Simulation summary

| Compound | Symmetry | Method | Remark | r²SCAN co-adsorption energy of adjacent H₂O fragments [eV] |
|---|---|---|---|---|
| tetragonal Pt₃Si(001) surface | P4/nmm | r²SCAN | on the second side of (001), O next to Si, H to Pt | -1.93 |